Task: estimate the r2SCAN result for tetragonal Al2BLaRu2 (space group P4/mmm).
Answer: basal-plane resistivity due to electron-phonon scattering at 300 K 34.26 μΩ-cm, ρ_c (phonon-limited, 300 K) 20.78 μΩ-cm, λ 0.230 and electron mean free path λ (300 K) 9.080 nm

Task: estimate the r2SCAN result for tetragonal BCo2GeLu (space group I4mm).
Answer: basal-plane resistivity due to electron-phonon scattering at 300 K 19.17 μΩ-cm, ρ_c (phonon-limited, 300 K) 7.991 μΩ-cm, λ 0.262 and electron mean free path λ (300 K) 9.527 nm

Task: estimate the r2SCAN result for hexagonal AlCTaTi (space group P63mc).
Answer: basal-plane resistivity due to electron-phonon scattering at 300 K 14.81 μΩ-cm, ρ_c (phonon-limited, 300 K) 17.32 μΩ-cm, λ 0.212 and electron mean free path λ (300 K) 12.35 nm

Q: What does r2SCAN give for tetragonal AsS4Sc4 (space group I4/m)?
A: The basal-plane resistivity due to electron-phonon scattering at 300 K is 38.47 μΩ-cm, the ρ_c (phonon-limited, 300 K) is 33.95 μΩ-cm, the λ is 0.253 and the electron mean free path λ (300 K) is 8.469 nm.